First-principles data

Calculations on BiSbTe5 (Cm) (-3% [010] uniaxial strain) with rVV10 yield a strain energy of 4.165 meV per atom and a uniaxial stress σ (positive in tension) of -1.218 GPa. With HSE06+D3(BJ), we obtain for SiC (Cmmm) (+2.25% shear strain between [010] and [100]) a strain energy of 0.289 meV per atom and a shear stress of 0.342 GPa. Calculations on Zn2SeTe (R3m) (+3% biaxial strain in the (0001) plane, other dimensions held) with Stillinger-Weber (force field) yield a strain energy of 23.71 meV per atom and a mean in-plane stress σ_∥ (positive = tensile) of 4.463 GPa. Calculations on As2SSc3 (Immm) ((100) in-plane biaxial strain of -3%) with DFT-r2SCAN yield a strain energy of 23.72 meV per atom and a mean in-plane stress σ_∥ (positive = tensile) of -6.780 GPa. With MS1, we obtain for beta-Si3N4 (P63/m) (-0.75% uniaxial strain along [11-20]) a strain energy of 0.798 meV per atom and a uniaxial stress σ (positive in tension) of -2.479 GPa. Calculations on Mg2OS (Pmmn) ((001) in-plane biaxial strain of -0.8%) with r2SCAN+D3(BJ) yield a strain energy of 1.368 meV per atom and a mean in-plane stress σ_∥ (positive = tensile) of -1.919 GPa. Calculations on Ba3Hf4O12Sr (Amm2) (+3.6% biaxial strain in (001), no Poisson relaxation) with DFT-r2SCAN (remark: doubtful) yield a strain energy of 40.96 meV per atom and a mean in-plane stress σ_∥ (positive = tensile) of 11.88 GPa. Calculations on GaSSeTl (P6_3mc) ((0001) in-plane biaxial strain of +2.4%) with r2SCAN+D3(BJ) yield a strain energy of 7.976 meV per atom and a mean in-plane stress σ_∥ (positive = tensile) of 1.959 GPa. Calculations on Mg4ZnS3Se2 (R3m) (+0.5% biaxial strain in the (0001) plane) with optPBE-vdW yield a strain energy of 0.339 meV per atom and a mean in-plane stress σ_∥ (positive = tensile) of 0.515 GPa. Calculations on AlBGa4N6 (R3) (-1% [0001] uniaxial strain) with MACE-MPA-0 (machine-learned potential) yield a strain energy of 0.917 meV per atom and a uniaxial stress σ (positive in tension) of -2.833 GPa. With GFN1-xTB (tight binding), we obtain for InGaAl4P2As4 (Cm) (+2% biaxial strain in the (100) plane) a strain energy of 6.078 meV per atom and a mean in-plane stress σ_∥ (positive = tensile) of 2.172 GPa. With DFT-r2SCAN, we obtain for TlSbTeO6 (P312) (+1% biaxial strain in the (0001) plane) a strain energy of 2.510 meV per atom and a mean in-plane stress σ_∥ (positive = tensile) of 2.390 GPa. Calculations on AuBr4Tl (C2/m) ((010) in-plane biaxial strain of -1.5%) with rVV10 yield a strain energy of 1.562 meV per atom and a mean in-plane stress σ_∥ (positive = tensile) of -0.518 GPa. Calculations on Zn2SnGeP4 (I-4) (+3.6% shear strain between [100] and [001]) with DFT-PBEsol yield a strain energy of 4.984 meV per atom and a shear stress of 2.115 GPa. With MACE-MPA-0 (machine-learned potential), we obtain for GaInO6Sc2 (P-3m1) (ε = -3% along [0001], all other strain components zero) a strain energy of 8.684 meV per atom and a uniaxial stress σ (positive in tension) of -7.576 GPa. With BLYP, we obtain for wurtzite MgTe (-3% [11-20] uniaxial strain) a strain energy of 4.056 meV per atom and a uniaxial stress σ (positive in tension) of -1.193 GPa. With DFT-HSE06, we obtain for As2GaIn3N2 (Cm) ((010) in-plane biaxial strain of +0.5%) a strain energy of 0.540 meV per atom and a mean in-plane stress σ_∥ (positive = tensile) of 0.892 GPa. With DFT-PBEsol, we obtain for Mg2N2Sr (P-3m1) (+0.75% [1-100] uniaxial strain) a strain energy of 0.357 meV per atom and a uniaxial stress σ (positive in tension) of 1.246 GPa. With r2SCAN+SOC, we obtain for PTa (I4_1md) ((001) in-plane biaxial strain of +0.8%) a strain energy of 2.567 meV per atom and a mean in-plane stress σ_∥ (positive = tensile) of 3.234 GPa. Calculations on Hf5O6Zr (P-6) (under +3% shear between [1-100] and [0001]) with HISS yield a strain energy of 5.518 meV per atom and a shear stress of 4.748 GPa. Calculations on C3Ca3Se (P-6m2) (-2.25% [0001] uniaxial strain) with WC yield a strain energy of 3.887 meV per atom and a uniaxial stress σ (positive in tension) of -2.853 GPa. With DFT-PBEsol, we obtain for CdN6 (C2) (-2.4% uniaxial strain along [100]) a strain energy of 0.762 meV per atom and a uniaxial stress σ (positive in tension) of -0.685 GPa. With PET-OMat-S (machine-learned potential), we obtain for O4SiZn2 phase III ((010) in-plane biaxial strain of +0.5%) a strain energy of 0.248 meV per atom and a mean in-plane stress σ_∥ (positive = tensile) of 0.632 GPa. With DFT (LDA), we obtain for Ag5Sr (P6/mmm) ((11-20) in-plane biaxial strain of +3%) (remark: doubtful) a strain energy of 16.05 meV per atom. Calculations on Pb2S2SeSn2Te (Pm) (+1.2% [100] uniaxial strain) with r2SCAN+rVV10 yield a strain energy of 0.299 meV per atom and a uniaxial stress σ (positive in tension) of 0.275 GPa. Calculations on W (Pm-3n) (+0.5% [110] uniaxial strain) with EAM (force field) yield a strain energy of 0.243 meV per atom and a uniaxial stress σ (positive in tension) of 1.063 GPa. Calculations on AlGa2InSb4 (P-42m) ((001) in-plane biaxial strain of +1%) with SevenNet-l3i5 (machine-learned potential) yield a strain energy of 0.934 meV per atom and a mean in-plane stress σ_∥ (positive = tensile) of 0.478 GPa. Calculations on AgTaO3 (C2/m) (-1.6% biaxial strain in the (010) plane) with DFT-r2SCAN yield a strain energy of 4.481 meV per atom and a mean in-plane stress σ_∥ (positive = tensile) of -3.190 GPa. Calculations on CGa2Mn2Y (P4/mmm) (-2% [100] uniaxial strain) with MACE-MPA-0 (machine-learned potential) yield a strain energy of 3.866 meV per atom and a uniaxial stress σ (positive in tension) of -4.301 GPa. Calculations on As4Li6LuY (C2/m) ((100) in-plane biaxial strain of +1%) with DFT-PBEsol yield a strain energy of 1.522 meV per atom and a mean in-plane stress σ_∥ (positive = tensile) of 1.437 GPa. With r2SCAN+rVV10, we obtain for AlGa3P2Sb2 (R3m) (-2.4% [11-20] uniaxial strain) a strain energy of 4.193 meV per atom and a uniaxial stress σ (positive in tension) of -2.462 GPa. Calculations on NaFeS3 (R-3) (-1% biaxial strain in the (0001) plane) with DFT-HSE06 yield a strain energy of 1.665 meV per atom and a mean in-plane stress σ_∥ (positive = tensile) of -1.439 GPa.